Calculated properties

Calculations on the aqueous cleavage of the Si-N bond of Si(NH2)3-NH2 (a cluster model of silicon nitride) by NH2OH (by its O) (3 further explicit waters, etchant at 1 mol/L, associative path) with B3LYP-D4/C-PCM (remark: this method missed its lab check; ωB97M-V's Si-N barriers are far below those from measured etch rates) yield a Gibbs free energy at 25 °C of the upper point relative to the lower point (points taken from the ωB97M-V barrier) of 65.6 kJ mol⁻¹.